DFT results

When PdSi (palladium monosilicide) (P2₁3, cubic) is calculated with DFT-r2SCAN, the N(E) within ~0.2 eV of E_F is 0.288 states/eV per atom.
We ran PW91 on Fe2Co7Ni (P3m1) and found that its N(E) within ~0.2 eV of E_F is 1.012 states/eV per atom, its spin polarization near the Fermi level is -58.57 % and its largest on-site spin moment is 2.406 μB.
We ran DFT-PBE on GeSn3C4 (R3m) (at 15 GPa) and found that its N(E) within ~0.2 eV of E_F is 0.184 states/eV per atom.
We ran DFT-PBE on C15 Au₂Na and found that its N(E) within ~0.2 eV of E_F is 0.244 states/eV per atom.
We ran GFN1-xTB (tight binding) on Ge₅Si₄Ta (I4̄m2, tetragonal) and found that its N(E) within ~0.2 eV of E_F is 0.699 states/eV per atom, its arithmetic mean of the Voigt and Reuss shear moduli is 16.37 GPa, its E_VRH is 45.91 GPa, its elastic modulus C11 is 109.6 GPa, its elastic modulus C12 is 47.95 GPa and its elastic modulus C13 is 69.10 GPa.
When C15 Al₂Sc (Fd3̄m, cubic) is calculated with DFT-PBEsol, the N(E) within ~0.2 eV of E_F is 0.604 states/eV per atom.
When C₄Si₂TaTi (P3m1, trigonal) (under biaxial strain of -0.8% in the (112̄0) plane) is calculated with BLYP, the N(E) within ~0.2 eV of E_F is 0.290 states/eV per atom.
We ran DFT-PBE on ClMn₂N (P3m1, trigonal) (under biaxial strain of +1.2% in the (0001) plane) and found that its N(E) within ~0.2 eV of E_F is 0.611 states/eV per atom, its mean carrier speed at the Fermi energy is 1.849 10⁵ m/s, its spin polarization near the Fermi level is 25.82 %, its largest on-site spin moment is 3.267 μB, its elastic strain energy is 3.877 meV/atom and its average in-plane stress (tensile positive) is 3.893 GPa.